cubic InP(110) covered by rhombohedral BaSnF6(01-12) by r2SCAN+rVV10 => work of separation W_sep 0.413 J/m², shortest nearest-neighbour distance across the interface 2.30 Å, interfacial dipole energy -0.0980 eV
alpha-Ti2O3 by r2SCAN meta-GGA => bulk modulus K 231 GPa [lab value: bulk modulus 206.44 GPa (α-Al2O3 type, 296 K, isothermal, Hill average of single-crystal constants, ultrasonic pulse)]
orthorhombic Pd3S(110)/tetragonal BaSrTi2O6(100) [perovskite (110)] interface by r2SCAN+rVV10 with HSE06 band edges (remark: this method failed a lab check: a barrier's change between two metals on one substrate) => Schottky barrier to the conduction band 0.281 eV, Schottky barrier to the valence band 3.02 eV
hexagonal Ni3Ta4B2 (space group #189) by r2SCAN meta-GGA => bulk modulus K 235 GPa